Calculated properties

r2SCAN run on Sc2MgS3 (I4/mmm, tetragonal), spin-orbit: if heavy finished: minimum over directions of the phonon-limited resistivity ρ at room temperature (r2SCAN, with SOC correction if any) = 28.93 uOhm cm, ρ_max/ρ_min over directions (r2SCAN, SOC-corrected where applicable) = 15.00, phonon-limited resistivity at 77 K from the Ziman formula (r2SCAN, including any spin-orbit correction) = 5.99 uOhm cm, (1/ρ)(dρ/dT) of the phonon-limited resistivity at room temperature in r2SCAN with any SOC correction = 0.368 % per K, r2SCAN Drude scattering time τ of electrons at room temperature, including any SOC correction = 6.6 fs, unscreened free-carrier plasma energy (r2SCAN meta-GGA, any SOC correction included) = 4.21 eV